1. monoclinic Cu1 In1 S3 Sr1 in P2₁/m: HISS theoretical band-gap energy 2.16 eV